GaCrTe3 [Pnma] by r2SCAN+rVV10 -> magnetic moment 0.6 μ_B/atom
LiMgGaF6 [P4_2nm] by DFT-r2SCAN -> average QTAIM charge of Li 0.92 e, average QTAIM charge of Mg 1.80 e, average QTAIM charge of Ga 2.21 e, average QTAIM charge of F -0.82 e
ScHf2Co [Cmcm] by DFT-r2SCAN -> average volume per atom 20 Å^3/atom
SrInPuBr6 [P-31c] by r2SCAN+rVV10 shifted to the HSE06 gap -> long-wavelength index of refraction 1.83, electronic dielectric constant 3.36, RI at 589 nm 1.88, birefringence in the long-wavelength limit 0.032, optical anisotropy Δn (589 nm) 0.035, E_onset (direct absorption, α = 1/μm) 2.88 eV
BiScO3 [R-3] by DFT-r2SCAN -> electron eff. mass (ab plane) 2.3 m₀, m_e*[001] 0.39 m₀
Y2RuGa3 [P6_3/mmc] by DFT-r2SCAN -> ΔE_f -0.7 eV/atom
Ca2Pt3In [R-3m] by DFT-r2SCAN -> interband ε_2 at 3 eV 8.1, interband ε_2 at 5 eV 4.7
Y4ON3 [Pm-3m] by DFT-r2SCAN -> electron occupation of the 4d subshell per yttrium atom 1.5, normalized first moment of the occupied Y 4d projected density of states about E_F -3.78 eV, electron occupation of the 2p subshell per oxygen atom 4.9, normalized first moment of the occupied O 2p projected density of states about E_F -6.24 eV, electron occupation of the 2p subshell per nitrogen atom 4.2, normalized first moment of the occupied N 2p projected density of states about E_F -3.63 eV
C30H34Co2N4O8 [P-1] by r2SCAN+rVV10 shifted to the HSE06 gap -> long-wavelength index of refraction 1.69, electronic dielectric constant 2.84, RI at 589 nm 1.71, birefringence in the long-wavelength limit 0.170, optical anisotropy Δn (589 nm) 0.187, V-number 35
TiIrTe4 [P2/m] by r2SCAN+rVV10 -> electron occupation of the 3d subshell per titanium atom 2.8, normalized first moment of the occupied Ti 3d projected density of states about E_F -2.43 eV, electron occupation of the 5d subshell per iridium atom 8.1, normalized first moment of the occupied Ir 5d projected density of states about E_F -3.05 eV, electron occupation of the 5s subshell per tellurium atom 1.9, normalized first moment of the occupied Te 5s projected density of states about E_F -11.52 eV
Gd5As2O10Br [C2/m] by DFT-r2SCAN -> ΔE_f -3.0 eV/atom
Y5ScAs6 [C2/m] by DFT-r2SCAN -> average QTAIM charge of Y 1.82 e, average QTAIM charge of Sc 1.71 e, average QTAIM charge of As -1.80 e